{"compound": "pristine Co(0001)", "system": "band of the bend of CH bonded to two C and Co (mixed with the bend of CH bonded to two C; the 2nd highest in wavenumber of 3 such; 2 modes per cell) at the reacting site after the step aniline → NHPh* + H* (aniline dissociates at a bond to H), 0.8 nm² supercell", "method": "r2SCAN+rVV10", "remark": "not checked against measurements; the product may have lower forms", "out-of-plane IR intensity per cell [km/mol]": 0.3}